N incorporated on the S sublattice in Ba₃Cr₂S₆ (space group R3̄c, rhombohedral) (1 in 24) was studied in r2SCAN+rVV10 (remark: not the ground state), where its net spin moment of the cell equals 23 μB and its largest spin moment on one atom equals 3.462 μB.
ScTiGe (space group P4/nmm) was studied in DFT-PBEsol, where its volume equals 18.0 Å³ per atom.
Within r2SCAN+SOC, a (112̄0)-oriented surface of CuZnAs (space group P6₃mc, hexagonal) (6.2 Å film) is found to have a work function of 5.07 eV.
Within r2SCAN+rVV10, In incorporated on the Si sublattice in CaRhSi (space group P4/nmm, tetragonal) (1 in 8) is found to have a density of states within about 0.4 eV of the Fermi level of 0.474 states/eV per atom.
Within r2SCAN0, P incorporated on the As sublattice (site 6 of 6) in In₅GaAs₆ (space group P3m1, trigonal) (1 in 18) is found to have a theoretical widest gap near the Fermi level of 1.280 eV and a theoretical gap between filled and empty levels of 1.280 eV.
Within optB88-vdW, Pt incorporated on the Ir sublattice in Hf₂TaIr (space group P4/mmm, tetragonal) (1 in 8) is found to have a density of states within about 0.4 eV of the Fermi level of 0.847 states/eV per atom.
Within DFT-HSE06, a (110)-oriented surface of NbW (space group Amm2, orthorhombic) (8.3 Å film) is found to have a density of states within about 0.2 eV of the Fermi level of 0.709 states/eV per atom.
Within DFT-HSE06, the (010) surface of Au3In2Sb (space group Cmcm) (11.1 Å film) (remark: doubtful) is found to have a density of states within about 0.2 eV of the Fermi level of 0.390 states/eV per atom.
Within DFT-PBEsol, In₂AlGaSe₄ (space group Pm, monoclinic) is found to have a density of 5.623 g/cm³, a mean distance to the nearest neighbour of 2.512 Å, a lattice constant a of 4.501 Å, a lattice constant b of 3.959 Å, a lattice constant c of 10.64 Å and a β of the conventional cell of 90.09 °.
GeTe (space group R3̄m, rhombohedral) was studied in r2SCAN+rVV10, where its density of states within about 0.4 eV of the Fermi level equals 0.086 states/eV per atom.
BaMg₂Au (space group Cmcm, orthorhombic) was studied in PET-OMAD-S (machine-learned potential), where its shear modulus (Hill average) equals 15.01 GPa, its Young's modulus (Hill average) equals 38.95 GPa, its Poisson's ratio (Hill average) equals 0.297, its longitudinal speed of sound in a polycrystal equals 2.982 km/s, its transverse speed of sound in a polycrystal equals 1.602 km/s and its elastic Debye temperature equals 177.2 K.
A (101)-oriented surface of beta-Ag₂CdI₄ (space group I4̄2m, tetragonal) (5.7 Å film) was studied in PET-MAD-S 1.6 (machine-learned potential), where its surface energy equals 0.11 J/m².